Q: What does r²SCAN ΔSCF on r²SCAN+rVV10 geometries give for a C atom (in C4H10AlO; bonded to H, O and 2 C) of reacted AlMe2(OiPr) (split into C4H10AlO (on Co and Si) and CH3 (on Si)) on uncovered (111) face of CoSi₂ with a terminal silicon–cobalt–silicon trilayer (coverage 0.91 per nm²) (remark: not checked against measurements; other products may be lower)?
A: The core-level C 1s binding-energy shift (relative to C bonded to H, O and 2 C in gaseous AlMe2(OiPr), after adding the adsorbate-free surface's work function) is -0.15 eV, the initial-state part of the C 1s shift (relative to C bonded to H, O and 2 C in gaseous AlMe2(OiPr), after adding the adsorbate-free surface's work function) is 1.96 eV and the final-state (screening) part of the C 1s shift (relative to C bonded to H, O and 2 C in gaseous AlMe2(OiPr), after adding the adsorbate-free surface's work function) is -2.11 eV.

Q: What does ωB97M-V/SMD//B3LYP-D4 with 12 explicit outer waters plus a DLPNO-CCSD(T) correction found without them give for the aqueous equilibrium [Bi(H2O)8]³⁺ + C3H3N2⁻ ⇌ [Bi(C3H4N2)(OH)(H2O)5]²⁺ + 2 H2O (ligand, in any protonation state: imidazole) (remark: the same calculation in ωB97M-V/SMD missed its lab check; the method's mean absolute error on like measurements is 2.3 log units)?
A: The log₁₀ K_bind (25 °C) is 19.3.

Q: What does rev-vdW-DF2 give for TiNBr* → TiN* + Br* on the N/Ti-terminated TiN(100) surface (remark: this method puts whole depositions too far uphill)?
A: The surface reaction energy ΔE, each adsorbate in its own cell is 1.02 eV.

Task: estimate the r²SCAN+rVV10 result for a shorted capacitor of tetragonal (P4mm) PbTiO3 (001) between RuO2-ended SrRuO3(001) electrodes (17 cation planes thick, ending in PbO, cubic perovskite SrRuO3 strained to fit the film, abrupt single-domain model, with Ba in place of all the outermost cations at its top interface) (remark: not checked against measurements; carriers spilled into the film in r2SCAN+rVV10, so barriers and fields reflect a pinned band edge, not the interface).
Answer: voltage on the top electrode that equalizes the depths of the two ferroelectric wells, to first order 0.02 V

Task: estimate the RPBE result for a single W adatom on the Mo(110) surface whose outermost layer is one-quarter Si (remark: not checked against measurements; the added element's arrangement is assumed).
Answer: lowest hopping diffusion barrier 0.974 eV and exchange diffusion barrier with a surface atom 0.676 eV

Q: What does HSE06 give for Be_Si in c-elemental silicon (charge -1, spin 1/2, about C3v symmetry, nucleus: Si with 4 Si at 2.36 to 2.37 Å, 3.93 Å from the atom with the most spin, mean of 3 alike) (remark: probably depends on the cell's size)?
A: The integrated spin magnetization in the atom's Voronoi volume is 0.027 electrons, the N_s↑ − N_s↓ in the atom's PAW sphere is 0.001 electrons, the local p-channel spin population (PAW-sphere projection) is 0.013 electrons and the d-orbital spin population in the atom's PAW sphere is 0.001 electrons.

Q: What does HSE06 ΔSCF on r²SCAN geometries give for a Ga atom (with a share of the trapped electrons; neighbours O at 1.92, 1.93 and 2.01 Å; nearest metal Zn at 2.44 Å; 1.61 Å from the defect) at an O vacancy (charge 0; the missing O was bonded to 1 Ga and 3 Zn; nearest metals Zn at 1.4 Å, Ga at 1.6 Å, Zn at 2.0 Å, Zn at 2.0 Å and Ga at 3.1 Å) in amorphous In-Ga-Zn oxide (In:Ga:Zn = 1:3:2) (remark: not checked against measurements; a learned potential made the glass)?
A: The Ga 2p core-level shift (CLS) from the mean Ga binding energy in the pristine film is -0.24 eV.

Q: What does CCSD(T)//ωB97X-D3(BJ) give for the gas-phase dissociative electron attachment e⁻ + EtSH → CH2SH + CH3⁻ (parent molecule: ethanethiol) (remark: not checked against measurements)?
A: The thermochemical threshold E_th(0 K) is 3.47 eV.

Q: What does r²SCAN with semicore states give for an O atom (bonded to 3 In at 2.07 to 2.19 Å) in amorphous In-Ga-Zn oxide (In:Ga:Zn = 2:1:1) (defect-free, quenched sample 4) (remark: such values missed their lab check; a learned potential made the glass)?
A: The ¹⁷O quadrupole coupling C_Q (eQV_zz/h) is 4.03 MHz.

Q: What does PBE0-D3(BJ)//ωB97X-D3(BJ) give for dissociative electron attachment to gas-phase CClBr₂I yielding Br⁻ and CClBrI (remark: not checked against measurements)?
A: The thermochemical threshold E_th(0 K) is -1.13 eV.

Task: estimate the HSE06-D3(BJ) on r²SCAN+rVV10 geometries result for the H-graphene system (single atom, defect-free sheet, no substrate) (where it lands).
Answer: total spin magnetic moment 1 Bohr magnetons

Task: estimate the ωB97M-V//ωB97X-D3(BJ) result for the unimolecular decomposition of SiH₂(NSi₂H₆)(g) to SiH(NSi₂H₆)(g) and H(g) (remark: not checked against measurements).
Answer: 0 K bond dissociation energy 2.19 eV

Task: estimate the transition-state theory on HSE06-D3(BJ)//r²SCAN+rVV10 result for the reaction Ru(C6H6)(chd·H)* + H2 → Ru(chd·H)(H2)* + C6H6 (with further changes of bonds) on methylated amorphous SiO2 (a model of SiOCH), with 2.8 Si-CH3 and 1.4 OH per nm², carrying the product of O-H* + Ru(C6H6)(chd) → O-Ru(C6H6)(chd·H)* (1.45 nm² cell, gas at 10 Pa) (remark: not checked against measurements; one patch of a glass that a learned potential made; other bonds change too; the slab may have a lower form).
Answer: Arrhenius-form activation energy for release of the gaseous product from the surface at 250 °C 0.44 eV and log10 of the desorption rate constant of the gaseous product in s⁻¹ at 250 °C 11.6

Q: What does BEEF-vdW on rescaled rev-vdW-DF2 geometries give for Pt in place of one Ru atom in the top plane of the Ru(10-10) surface (remark: the same calculation in rev-vdW-DF2 missed its lab check on pure metals)?
A: The substitution energy of Pt for Ru relative to bulk Pt and bulk Ru is -0.73 eV and the energy of segregation from the corresponding site 4.6 Å deep to this site (negative if favorable) is -0.71 eV.

Q: What does DD-PBE0 + transition-state theory with r²SCAN prefactors give for two H at a single O vacancy site in amorphous In Ga Zn oxide with In, Ga and Zn in the atomic ratio 1:3:6 (mean over sites) (remark: a learned potential made the glass; not checked against measurements)?
A: The log10 of the hop rate (s⁻¹) for the lowest-barrier H jump between metal atoms, charge state 0, 100 °C is 2.5, the log10 of the hop rate (s⁻¹) for the lowest-barrier H jump between metal atoms, charge state 0, 250 °C is 5.5 and the log10 of the hop rate (s⁻¹) for the lowest-barrier H jump between metal atoms, charge state 0, 400 °C is 7.2.

Task: estimate the r²SCAN+rVV10//rev-vdW-DF2 result for the surface reaction SiCl₂CH₃_ads → CH₃_ads + SiCl₂_ads over Ir(111) (remark: not checked against measurements).
Answer: surface reaction energy ΔE, each adsorbate in its own cell -0.23 eV

Task: estimate the optB88-vdW//rev-vdW-DF2 result for the reaction SiCl2CH3* → CH3* + SiCl2* on Si-terminated NbSi2(10-12) (remark: the same calculation in rev-vdW-DF2 missed its lab check).
Answer: forward barrier E_a,fwd, referenced to the adsorbed reactant 1.11 eV

Q: What does r²SCAN+rVV10 give for a Hf atom (in Cl3Hf; bonded to 3 Cl, and to Si of the surface) of the adsorbed product of the step Si-H* + HfCl4 → Si-HfCl3* + HCl on (100)-oriented Si₀.₅Ge₀.₅ in the 2×1 dimer reconstruction with one chemisorbed H at every dimer atom (coverage 0.82 per nm²) (remark: one random arrangement of the alloy; the product may have lower forms)?
A: The smallest bond length d(Hf–Cl) is 2.30 Å, the longest Hf–Cl bond length is 2.31 Å, the hafnium–silicon bond distance to the surface is 2.64 Å and the height relative to the topmost heavy atom of the surface before adsorption is 2.6 Å.

Q: What does scalar-relativistic PBE0 give for a neutral S atom interacting with a neutral Ta atom in vacuum (lowest electronic state found, relative to the separate atoms) (remark: not checked against measurements; lacks spin-orbit coupling, which matters here)?
A: The energy relative to the separated atoms at R = 1.5 Å is 8.731 eV, the energy relative to the separated atoms at R = 1.6 Å is 2.815 eV, the energy relative to the separated atoms at R = 1.8 Å is -3.425 eV and the energy relative to the separated atoms at R = 2 Å is -5.467 eV.

Task: estimate the HSE06-D3//r²SCAN+rVV10 result for acetylacetone (enol) adsorbed on GaN(0001), with NH2 on three in four of the top Ga atoms and NH3 on the rest (coverage 0.95 per nm², intact) (remark: not checked against measurements; the slab has an unscreened polarization field).
Answer: adsorption energy, negative when adsorption is favourable -0.59 eV

Q: What does rev-vdW-DF2 give for the reaction AlCpCl2* → AlCpCl* + Cl* on Al/Rh-terminated RhAl(110) (remark: this method missed its lab check)?
A: The forward barrier E_a,fwd, referenced to the adsorbed reactant is 0.22 eV and the E_TS − E(gas-phase reactant) is -2.47 eV.

Q: What does ωB97M-V/SMD//B3LYP-D4 give for the aqueous cleavage of the Si-N bond of Si(OPO(OH)2)(OH)2-NHSiH3 (a cluster model of nitride in phosphoric acid) by HF2⁻ (3 further explicit waters, etchant at 1 mol/L, an alternative to the lowest path found, associative path) (remark: this method missed its lab check; ωB97M-V's Si-N barriers are far below those from measured etch rates)?
A: The effective activation Gibbs energy at 25 °C (maximum rise above the lowest preceding minimum, reactants included) is 30.7 kJ/mol.

Task: estimate the harmonic transition-state theory on r²SCAN+rVV10//rev-vdW-DF2 result for the reaction AlH2(Cp)* → AlH(Cp)* + H* on Al-terminated Al3Ti(110) (remark: the same calculation in rev-vdW-DF2 missed its lab check on barriers).
Answer: log10 of the rate constant of the forward reaction in s⁻¹ at 200 °C 8.5, log10 of the rate constant of the forward reaction in s⁻¹ at 300 °C 9.4, log10 of the rate constant of the forward reaction in s⁻¹ at 400 °C 10.1, common logarithm of the rate constant of the back reaction in s⁻¹ per site, at 300 °C and unit coverages 10.1 and log10 of the probability of reaction per surface impingement from the gas at 300 °C 0.0

Q: What does HSE06 give for the B_Si–Hᵢ pair in sinoite (disilicon dinitride oxide) (charge +1, spin 1/2, about C1 symmetry, nucleus: Si with 1 O at 1.61 Å and 3 N at 1.69 to 1.80 Å, 1.8 Å from the atom with the most spin)?
A: The integrated spin magnetization in the atom's Voronoi volume is -0.003 electrons, the N_s↑ − N_s↓ in the atom's PAW sphere is -0.003 electrons, the local p-channel spin population (PAW-sphere projection) is -0.008 electrons and the d-orbital spin population in the atom's PAW sphere is 0.002 electrons.

Q: What does RPBE-D3//r²SCAN+rVV10 give for tBuCOOH adsorbed on 4H-SiC(0001), with one OH on each top Si atom (coverage 1.02 per nm², intact) (remark: not checked against measurements; an idealized termination)?
A: The adsorption energy, negative when adsorption is favourable is -0.58 eV.

Task: estimate the scalar-relativistic r²SCAN result for an isolated pair of neutral Co and Ba atoms (lowest electronic state found, head-on collision, by centre-of-mass energy) (remark: not checked against measurements).
Answer: distance of closest approach r_0 at E = 300 eV 0.858 Å, distance of closest approach r_0 at E = 1000 eV 0.629 Å and distance of closest approach r_0 at E = 3000 eV 0.4521 Å

Q: What does ωB97X-V give for the transition state of the gas-phase addition WOF4 + H2O → W(OH)2F4 (singlet path)?
A: The absolute value of the imaginary frequency is 1469 cm-1 and the Hirshfeld group charge Q of the atoms originating from the first reactant is -0.10 e.

Q: What does ωB97X-D3(BJ) give for gaseous SiOCl⁻ (singlet, anion of: chlorooxosilicon)?
A: The distance between the silicon and oxygen atoms is 1.541 Å, the distance between the silicon and chlorine atoms is 2.306 Å and the bond angle ∠(Cl–Si–O) is 108 deg.

Q: What does r²SCAN molecular dynamics give for one impact of a neutral 25 eV He atom on bare W(100) (incident along the normal, on a line that passes 1.65 Å from W at the top and 1.80 Å from W at the top, slab at 0 K) (remark: not checked against measurements; one trajectory, not a mean)?
A: The number of broken bonds remaining in the slab is 0.00.

Task: estimate the r²SCAN+rVV10 result for a free-standing (101) film of 8 cation layers cut from polar orthorhombic (Pca21) HfO2 (polar axis c, with 3 NH3 taken up on each face per 36 Å² cell) (remark: not checked against measurements).
Answer: parent bulk phase energy with the monoclinic (P21/c) bulk set to zero 44.8 meV per cation

Q: What does r2SCAN give for the asymmetric Σ9 (771)/(5̄5̄7) grain boundary with tilt axis [11̄0] in face-centered cubic aluminum (remark: not checked against measurements)?
A: The work of separation per unit area is 1.53 J m⁻².

Q: What does ωB97M-V/SMD//B3LYP-D4 give for the aqueous cleavage of the Si-O bond of SiH2(OSiH3)-OSiH3 (a cluster model of hydrogen silsesquioxane) by acid hydrolysis with H3O⁺ (3 further explicit waters, etchant at 1 mol/L, associative path) (remark: this method missed its lab check; probably too high, as the hydronium must stay beside the bond)?
A: The effective activation Gibbs energy at 25 °C (maximum rise above the lowest preceding minimum, reactants included) is 81.5 kJ/mol, the common logarithm of the transition-state theory (TST) rate per bond per second in 1 molar etchant at 25 °C is -1.5 and the log10 of the bimolecular Eyring rate constant per bond (L mol⁻¹ s⁻¹, 25 °C, dilute limit) is -1.5.